Simulation summary

Compound & System & Functional & Ground-state partial charge on barium from Bader analysis [e] \\
\hline
baddeleyite-type hafnium(IV) oxide & Ba-on-Hf substitution paired with a Sr-on-Hf substitution, charge -2, on the O site with 3 Hf at 2.04 to 2.14 Å, atom: Ba with 8 O at 2.35 to 3.29 Å, part of the defect & r²SCAN & 1.57 \\